Simulation summary

Calculations on randomly placed Cr atoms on Mo sites in Mo [Im-3m] (25.0 per 100 lattice sites, begun with parallel moments, atoms at rest, averaged over directions) with PBEsol + Kubo-Greenwood (remark: functionals differ widely on it; from only two cells) yield a residual resistivity of one spin channel alone (spin parallel to the starting moments) of 7.1 μΩ cm and a residual resistivity of one spin channel alone (spin antiparallel to the starting moments) of 7.0 μΩ cm.
With r²SCAN + Kubo-Greenwood on PBEsol geometries, we obtain for randomly distributed substitutional Ru on Al sites in AlRu [Pm-3m, No. 221] (orientational average without atomic motion, starting from ferromagnetic order, defects on 6% of aluminum positions or 2.8 out of 100 sites in the crystal) (remark: this functional tends to overestimate metals' moments) a residual resistivity of one spin channel alone (spin parallel to the starting moments) of 41 μΩ cm and a residual resistivity of one spin channel alone (spin antiparallel to the starting moments) of 35 μΩ cm.
With r²SCAN + Kubo-Greenwood on PBEsol geometries, we obtain for randomly placed interstitial O atoms in Co2Si [Pnma] (6.2 per 100 lattice sites, begun with parallel moments, atoms at rest, averaged over directions) (remark: not checked against measurements; the host has few or slow carriers, so it may be off severalfold; any ferromagnetism of this host is weak, and may not be real; this functional tends to overestimate metals' moments) a residual resistivity of one spin channel alone (spin parallel to the starting moments) of 300 μΩ cm and a residual resistivity of one spin channel alone (spin antiparallel to the starting moments) of 500 μΩ cm.
With r²SCAN + Kubo-Greenwood on PBEsol geometries, we obtain for carbon atoms inserted at random interstitial positions in CoSi2 [Fm-3m, No. 225] (12.1 per 100 lattice sites, begun on the site that a DFT search chose, begun with parallel moments, atoms at rest, averaged over directions) (remark: not checked against measurements; the interstitials may not be on their most stable site; another site could change it twofold or more; many defects may have changed form on relaxing; some light atoms bonded to each other; not fully relaxed; this functional tends to overestimate metals' moments) a residual resistivity of one spin channel alone (spin parallel to the starting moments) of 300 μΩ cm and a residual resistivity of one spin channel alone (spin antiparallel to the starting moments) of 300 μΩ cm.